Computed values

HSE12s run on HfPdAg [I4mm, No. 107], under uniaxial strain of +1% in the [110] direction finished: calculated energy gap = 0.00 eV
HSE06 run on Ba₄SrPbN₂Bi₂ [Cmmm, No. 65] finished: calculated energy gap = 0.49 eV